DFT results

compound & space group & theory & remark & result \\
\hline
potassium hexaiodotechnetate(IV) (K2TcI6) & No. 14 & r²SCAN+rVV10 & - & C46 1.9 GPa \\
TiTl2RbBr6 & No. 2 & r²SCAN+U+rVV10 & - & net spin moment 0.10 μB/atom \\
Al4ZnHf & No. 65 & DFT (r2SCAN) & metallic, and in good metals electrons carry most of the heat & bulk-to-shear modulus ratio 1.91; longitudinal sound velocity 5.47 km s⁻¹; vt 3.04 km s⁻¹; average sound speed v_avg 3.38 km s⁻¹; Debye temp. 396 K; glass limit of κ_lat 0.99 W/m-K \\
Al3Au2IrTi2Hf & No. 38 & DFT (r2SCAN) & - & shear modulus μ 67.1 GPa; E 176 GPa; Poisson ratio 0.31; volumetric mass density 10.3 g/cm³; incompressibility K 155 GPa; universal anisotropy 0.49 \\
Hg2GeSiP4 & I-4 & GW (G₀W₀@r²SCAN) & - & calculated smallest direct gap 1.38 eV; renormalisation factor Z at the valence-band maximum 0.77; Z(CBM) 0.78; calculated Eg^SOC 1.37 eV; calculated direct gap Eg,dir with spin-orbit coupling included 1.37 eV \\
full-Heusler TlNa2Sb & - & hybrid DFT (HSE06) & - & calculated energy gap 0.79 eV \\
NiFeTe & P-3m1 & r²SCAN+rVV10 & - & net spin moment 1.10 μB/atom \\
hafnium(IV) sulfate (Hf(SO4)2) & No. 62 & DFT (r2SCAN) & - & r²SCAN bandgap excluding SOC 4.98 eV \\
PtDyF7 & No. 14 & DFT (r2SCAN) & - & bulk-to-shear modulus ratio 1.73; longitudinal sound velocity 4.00 km s⁻¹; vt 2.29 km s⁻¹; average sound speed v_avg 2.54 km s⁻¹; Debye temp. 315 K; glass limit of κ_lat 0.83 W/m-K \\
GaRhMnTa & No. 216 & hybrid DFT (HSE06) & - & calculated energy gap 0.91 eV \\
MnNi5Rh4 & C2/m & DFT (r2SCAN) & - & net spin moment 1.07 μB/atom \\
La4Sb2PN2 & No. 12 & r²SCAN+rVV10 & - & unscreened intraband plasma energy 1.85 eV; minimum Drude plasma frequency over polarization directions 0.76 eV; lowest plasmon energy 12.27 eV; solar energy absorption of an opaque layer 70 %; fraction of daylight transmitted by a 10-nm-thick film 59 %; width of the hyperbolic frequency range 0.56 eV \\